First-principles data

Within r2SCAN, substitutional Ga on the Co site in cubic Laves phase Co2Ti (25% Ga doping) (remark: doubtful: the average over energy may be far from the value at the Fermi level itself, and can even change the other way) is found to have a density of states within about 0.4 eV of the Fermi level of 1.151 states/eV per atom.

Substitutional Zn on the Ga site in AlGaCuHf (Pmmm) (1-in-8 replacement) was studied in N12, where its density of states within about 0.4 eV of the Fermi level equals 0.380 states/eV per atom.

Substitutional La on the Y site (13-fold site) in AuRh3Y4 (P4/mmm) (1-in-16 replacement) was studied in PBEsol, where its density of states within about 0.4 eV of the Fermi level equals 0.567 states/eV per atom.

Substitutional Na in alpha-elemental tin (1-in-32 replacement) was studied in r2SCAN, where its density of states within about 0.4 eV of the Fermi level equals 0.221 states/eV per atom.

Within r2SCAN, substitutional Si on the C site in gamma-molybdenum monocarbide (P-6m2) (1-in-18 replacement) is found to have a density of states within about 0.4 eV of the Fermi level of 0.241 states/eV per atom.

Substitutional Ag on the Pd site (site 3 of 3) in Sn3Pd4Sr2As (P-4m2) (1-in-16 replacement) was studied in HSE06, where its density of states within about 0.4 eV of the Fermi level equals 0.384 states/eV per atom.

Within PBEsol, substitutional Ag on the Pd site (site 3 of 4) in Al2Pd9Ti (P4/mmm) (1-in-36 replacement) is found to have a density of states within about 0.4 eV of the Fermi level of 0.578 states/eV per atom.

Within HSE06, Ga4PtRu3 (R-3m) is found to have a density of states within about 0.4 eV of the Fermi level of 0.205 states/eV per atom.

ZnPtSr (P63/mmc) was studied in HSE12s (remark: doubtful), where its density of states within about 0.4 eV of the Fermi level equals 0.298 states/eV per atom.

Within r2SCAN, a neutral Ag vacancy defect in Cu5AgNi (I4mm) (cell size N_atoms = 35) is found to have a density of states within about 0.4 eV of the Fermi level of 0.541 states/eV per atom.

Within PBEsol, substitutional Sb on the Si site (site 5 of 10) in Si5C (Cm) (5% Sb doping) is found to have a density of states within about 0.4 eV of the Fermi level of 0.108 states/eV per atom.

Within PBEsol, a neutral Zn-on-Mg antisite in Zn9Mg2Sr (C2/m) (cell size N_atoms = 36) is found to have a density of states within about 0.4 eV of the Fermi level of 0.293 states/eV per atom.

Within PBEsol, Pt3PdS8 (C2/m) is found to have a density of states within about 0.4 eV of the Fermi level of 0.587 states/eV per atom.

Neutral interstitial Sb in Au5SiSb (P4/mmm) (cell size N_atoms = 28) was studied in PBEsol, where its density of states within about 0.4 eV of the Fermi level equals 0.299 states/eV per atom.

Substitutional Ni on the Cu site (site 1 of 2) in Cu4Pt3 (R3) (1-in-16 replacement) was studied in r2SCAN, where its density of states within about 0.4 eV of the Fermi level equals 0.707 states/eV per atom.

Substitutional Ir on the Mn site in Heusler Co2MnGe (25% Ir doping) was studied in r2SCAN, where its density of states within about 0.4 eV of the Fermi level equals 0.391 states/eV per atom, its spin polarisation near the Fermi level equals 19.92 %, its net spin moment of the cell equals 20.37 μB and its largest spin moment on one atom equals 3.426 μB.

PtMn2Ge (P4/mmm) was studied in r²SCAN+rVV10, where its density of states within about 0.4 eV of the Fermi level equals 0.527 states/eV per atom, its spin polarisation near the Fermi level equals 0.28 % and its largest spin moment on one atom equals 3.999 μB.

Substitutional Pt on the Co site in CoZr6Si2 (P31m) (1-in-6 replacement) was studied in HSE06, where its density of states within about 0.4 eV of the Fermi level equals 0.768 states/eV per atom.

Within rev-vdW-DF2, substitutional Cd on the In site (11-fold site) in In4Ni2Sc3 (P-6) (1-in-12 replacement) is found to have a density of states within about 0.4 eV of the Fermi level of 0.470 states/eV per atom.

Within PBEsol, a neutral Pd-on-Au antisite in BiSnAuPd (P3m1) (cell size N_atoms = 36) is found to have a density of states within about 0.4 eV of the Fermi level of 0.464 states/eV per atom.

A neutral Nb vacancy defect (site 2 of 2) in VNb2TaN4 (P3m1) (cell size N_atoms = 32) was studied in PBEsol, where its density of states within about 0.4 eV of the Fermi level equals 0.268 states/eV per atom.

Substitutional Rh on the Pt site in Sn3Pt2 (P63/mmc) (25% Rh doping) was studied in rev-vdW-DF2, where its density of states within about 0.4 eV of the Fermi level equals 0.349 states/eV per atom.

Substitutional Zr on the Y site in Zn3Au4Y (R-3m) (1-in-4 replacement) was studied in r2SCAN, where its density of states within about 0.4 eV of the Fermi level equals 0.357 states/eV per atom.

Within HSE06, a neutral Rh vacancy in LaRhGa (P63/mmc) (24-atom cell) is found to have a density of states within about 0.4 eV of the Fermi level of 0.632 states/eV per atom.